Simulation summary

aqueous oxidation of the Si-Si bond of SiF-Si across the dimer of a nine-atom cage cut from Si(100) and capped with H (a cluster model of silicon) by H2O2, 3 extra explicit H2O, [etchant] = 1 M, multistep oxidation pathway
functional: r²SCAN-D4/SMD//B3LYP-D4
remark: this method missed its lab check; the change with temperature is unreliable
log10(k$_{Eyring}$/s⁻¹) per bond at 80 °C with 1 mol/L etchant: 4.0

Y-substituted m-phase Hf$_{0.5}$Zr$_{0.5}$O$_{2}$ (P21/c) with an Y cation fraction of 6.25% and a compensating O-vacancy fraction of 1.56%, epitaxial constraint: polar phase (001), biaxial strain 0%, orientation of lowest energy for this phase, 1 SQS, Hf$_{15}$Zr$_{15}$Y$_{2}$O$_{63}$
functional: r²SCAN+rVV10
average effective coordination number of O: 3.4
average bond distance of O to its bonded neighbors: 2.134 Å

amorphous In-Ga oxide (In:Ga = 1:1), H atom (of a hydroxyl; nearest O at 0.982 and 1.79 Å; its O has In at 2.13 Å (which has 6 O), In at 2.13 Å (5 O)) at interstitial H (charge +1; as a hydroxyl; nearest metals Ga at 2.4 Å, In at 2.7 Å, In at 2.8 Å, Ga at 3.1 Å and Ga at 3.3 Å)
functional: HSE06 on r²SCAN geometries
remark: such values missed their lab check, which had only other elements; a learned potential made the glass
electric quadrupole coupling constant C_Q of the ²H nucleus: 0.239 MHz
electric field gradient asymmetry parameter: 0.07

one Hf atom filling a monovacancy 1.9 Å beneath the Pd(100) surface
functional: r²SCAN+rVV10 on rescaled rev-vdW-DF2 geometries
remark: the same calculation in rev-vdW-DF2 missed its lab check on pure metals
reaction energy ΔE for host + Hf(s) → Hf-substituted host + Pd(s): -4.57 eV
energy of the impurity at this site relative to the same kind of site 3.9 Å deep (negative means more stable here): -0.26 eV

Cu (space group Fm-3m), free-standing 0.62 nm thick (111) film, 3 atomic layers, with 9 H atoms/nm² adsorbed in an ordered layer on the top face
functional: RPBE on rescaled r²SCAN geometries
remark: this method missed its lab check on elements' work functions
mean work function φ (upper and lower surfaces): 4.61 eV

Ti in place of one Rh atom in the top plane of the Rh(110) surface
functional: rev-vdW-DF2
remark: this method missed its lab check on pure metals
reaction energy ΔE for host + Ti(s) → Ti-substituted host + Rh(s): -2.47 eV
energy of the impurity at this site relative to the same kind of site 5.2 Å deep (negative means more stable here): 0.02 eV

L12 Al3Sc(111) / about 5 Å of melt-quenched TiN / L12 Al3Sc(111) junction, most stable of 3 small sampled cells, bottom-to-top order, close-packed rows aligned, the two electrodes aligned
functional: RPBE
remark: the same calculation in r2SCAN missed its lab check; a learned potential made the glass; the film has reacted with the leads
rigid work of separation at the weakest rigid cut: 2.13 J/m^2
relaxed W$_{sep}$ at the weakest rigid cut: 2.00 J/m^2
rigid work of separation (between the lower Al3Sc and the TiN): 3.28 J/m²
rigid work of separation (between the TiN and the upper Al3Sc): 5.16 J/m²

SiI$_{3}$* → SiI$_{2}$* + I* on the Si-terminated CoSi$_{2}$(111) surface
functional: RPBE//rev-vdW-DF2
forward activation barrier from the adsorbed reactant: 0.10 eV

monoclinic HfO$_{2}$($\bar{1}$11) hydroxylated to 2.3 bridged and 2.3 terminal OH groups/nm², surface O atom (bonded to 2 Hf, and to Hf of the adsorbate; 0.7 Å below the adsorbate-free surface's top heavy atom) beside the adsorbed product of the step O-H* + O-Hf(NEtMe)3* → (O)2Hf(NEtMe)2* + HNEtMe (earlier: Hf(NEtMe)4 binds at O-H and loses NEtMe as HNEtMe), θ = 0.76 nm⁻²
functional: HSE06 ΔSCF on r²SCAN+rVV10 geometries
remark: its lab check passed, but had no case like this; the product may have lower forms
O 1s BE (vs. E$_{vac}$ of the adsorbate-free surface, one-point calibration to experiment): 535.11 eV
O 1s relative binding energy (substrate line set to zero): -0.09 eV

oxygen vacancy (V_O) in amorphous indium gallium zinc oxide with In:Ga:Zn = 2:1:1
functional: DD-PBE0
remark: a learned potential made the glass; not checked against measurements
inter-site standard deviation of the lowest single-step vacancy migration energy, charge +2: 0.27 eV

SiGe (F-43m) with Bi on 3.7% of the Ge sites (8.7×10²⁰ cm⁻³), ordered alloy, periodic array of neutral dopants, at the undoped r2SCAN lattice, no spin-orbit coupling
functional: HSE06 on r²SCAN geometries
remark: this method missed its lab check
calculated change in E$_{g}$ with doping (host-like valence edge to host-like conduction edge): -0.084 eV

Ga dangling bond (backed by three As) with added OH near the interface of Al2O3 on In0.5Ga0.5As(110), d = 0.8 Å from interface 2 into In$_{0.5}$Ga$_{0.5}$As, lower In$_{0.5}$Ga$_{0.5}$As(110)/Al$_{2}$O$_{3}$ interface
functional: HISS
remark: one site in one model; the site was built around H, so may be tight; a lower structure may be missing; the passivant also bonds to other atoms; includes a wider rearrangement of the stack; not checked against measurements
OH-radical binding energy (bound if >0), q = 0 before and after binding: 5.33 eV
binding energy (positive if bound) relative to a free OH radical (Fermi level at the VBM of In0.5Ga0.5As): 3.89 eV
binding energy (positive if bound) relative to a free OH radical (Fermi level at mid-gap of In0.5Ga0.5As): 4.31 eV
binding energy (positive if bound) relative to a free OH radical (Fermi level at the CBM of In0.5Ga0.5As): 4.73 eV

the gas-phase reaction Si(CH3)2(N(CH3)2)2 + SiH(OSiH3)3 → Si(CH3)2(N(CH3)2)(Si(OSiH3)3) + HN(CH3)2, second reactant: a molecular model of a hydride; surface modeled: silica
functional: ωB97M-V//ωB97X-D3(BJ)
Eckart tunneling correction factor for the highest transition state at 100 °C: 1
Eckart tunneling correction factor for the highest transition state at 200 °C: 1
Eckart tunneling correction factor for the highest transition state at 300 °C: 1
Eckart tunneling correction factor for the highest transition state at 400 °C: 1

amorphous In-Ga-Zn oxide (In:Ga:Zn = 4:1:1), In atom (bonded to 5 O; 3.89 Å from the defect) at an O vacancy holding one H (charge +1; as H on metal; the missing O was bonded to 3 In and 1 Zn; nearest metals Zn at 1.9 Å, In at 2.1 Å, In at 2.2 Å, In at 2.4 Å and In at 3.6 Å)
functional: LAK on r²SCAN geometries
remark: such values missed their lab check, which had only other elements; a learned potential made the glass
¹¹⁵In quadrupolar coupling constant C_Q: -165 MHz

H-terminated Si(110) except at the reaction site, reaction GeH3* + H* → GeH2* + H2(g) (elimination from an adsorbed fragment; the group's H leaves with the other site's H) at two bonded surface atoms (Ge-GeH3 and Ge-H), 1.25 nm² supercell
functional: r²SCAN+rVV10
remark: not checked against measurements; may be too high, as the path was followed without spin
barrier height: 1.99 eV

RhF + O⁺ dissociation channel of isolated RhOF⁺
functional: ωB97M-V//ωB97X-D3(BJ)
remark: not checked against measurements
E$_{diss}$ at 0 K: 7.41 eV

clean C54-TiSi$_{2}$(001) with adsorbed CH$_{2}$, 0.64 intact molecules per nm²
functional: optB88-vdW
remark: not checked against measurements; the thin slab distorts; the surface is metastable, as it has a lower form
E$_{ad}$ (negative values indicate attraction to the surface): -4.64 eV

β-Si3N4(0001) with 6.0 F and 6.0 NH per nm², etch step (*N)2(*NH)SiF + HF(g) + NH3(g) → (*N)2SiF2···*NH2 + NH3(g) (HF adding across the Si-N back bond (to *NH), with NH3 as the proton's relay), 1.50 nm² cell
functional: transition-state theory on RPBE//r²SCAN+rVV10
remark: r2SCAN+rVV10 missed its lab check on barriers; the products lie above the transition state
log10 of the forward rate constant (s⁻¹) at 25 °C, starting from the adsorbed reactant: -16.1
log10 of the forward rate constant (s⁻¹) at 250 °C, starting from the adsorbed reactant: -4.5
log10 of the forward rate constant (s⁻¹) at 600 °C, starting from the adsorbed reactant: 1.7

stack of α-In2Se3 (fourfold side down), α-In2Se3 (fourfold side down) and α-In2Se3 (fourfold side up) (bottom to top) in AbBcA BaAcB AcBbA stacking, stacking written from the bottom layer up, anion sites capitalized
functional: DFT (LDA)
remark: not checked against measurements; rough, as the gap is nearly or fully closed
van der Waals gap between the facing atomic planes of layers 1 and 2 from the bottom: 2.843 Å
van der Waals gap between the facing atomic planes of layers 2 and 3 from the bottom: 2.647 Å

amorphous InGaZnO4 (cooled at 270 K/ps), O atom (bonded to 1 In, 1 Ga and 1 Zn; 3.52 Å from the defect) at interstitial H (charge -1; as H on metal; nearest metals Zn at 1.7 Å, In at 1.8 Å, Ga at 2.5 Å, Zn at 3.3 Å and Zn at 3.3 Å)
functional: DFT-r2SCAN
remark: such values missed their lab check; a learned potential made the glass; usually not the lowest form at this charge
oxygen-17 quadrupolar coupling C_Q: 3.96 MHz
electric field gradient asymmetry parameter: 0.61

clean Si0.75Ge0.25(001)-2×1, strained to the lattice of Si (−1.0%), reaction PH3(g) → PH2* + H* (dissociative adsorption; PH2 goes to the Si atom and H to the Ge atom) at the two atoms of one dimer (bare Si and bare Ge), 2.36 nm² cell
functional: r²SCAN+rVV10
remark: one random arrangement of the alloy
transition-state interatomic distance of the P–Si bond made in the reaction: 2.28 Å
transition-state interatomic distance of the H–Ge bond made in the reaction: 1.97 Å
d(P–H) at the TS (bond cleaved): 1.63 Å
lower bound on ν$_{imag}$ at the transition state: 905 1/cm

amorphous In-Ga-Zn oxide (In:Ga:Zn = 2:1:2), In atom (with a share of the trapped electrons; neighbours O at 2.10, 2.14, 2.16 and 2.47 Å; nearest metal Ga at 2.65 Å; 2.58 Å from the defect) at interstitial H (charge -1; as a hydroxyl; nearest metals Zn at 2.3 Å, In at 2.5 Å, Zn at 2.5 Å, In at 2.6 Å and Ga at 2.7 Å)
functional: DFT-r2SCAN
remark: not checked against measurements; a learned potential made the glass; it may ionize in a larger cell; metals trap two of the electrons, and in HSE06 such forms are almost never as stable as charge +1; includes a lasting rearrangement of the glass; without the cell's charged background, about 0.2 eV higher per unit of positive charge; with the core hole its sign may differ
In 1s binding energy shift without final-state effects, relative to the In average in the defect-free film: -0.15 eV
defect-induced initial-state shift in the In 1s binding energy of the same atom: 0.31 eV

Sb on Se's site in free-standing monolayer 2H-WSe2
functional: DFT-HSE06
remark: the spin is unsure; such sites, shapes and spins missed their lab check
spin magnetic moment per supercell, charge state +1: 2 μ_B

gas-phase electron-impact dissociative ionization InF$_{2}$Br + e⁻ → F⁺ + InFBr + 2e⁻
functional: B2GP-PLYP-D3(BJ)//ωB97X-D3(BJ)
remark: not checked against measurements
thermodynamic threshold energy at 0 K: 21.72 eV